* Hf1 O4 Zr1 in #7, La–W defect pair (La_{Hf}–W_{Hf}), polar orthorhombic phase, alternating Hf/Zr (001) layers, charge state -2, S = 3/2, approximately C1 symmetry: PBEsol on HSE06 geometries net spin on all the Hf atoms 0.05 electrons, net spin on all the La atoms 0.01 electrons, net spin on all the O atoms 0.71 electrons, net spin on all the W atoms 1.97 electrons, net spin on all the Zr atoms 0.26 electrons
* polar orthorhombic HfO2 in #29, Ta–Zr defect pair (Ta_{Hf}–Zr_{Hf}), 0 charge state, S = 1/2, symmetry close to C1: DD-PBE0 on HSE06 geometries (remark: the electron may be partly the host's own) net spin on all the Hf atoms 0.05 electrons, net spin on all the O atoms 0.24 electrons, net spin on all the Ta atoms 0.69 electrons, net spin on all the Zr atoms 0.02 electrons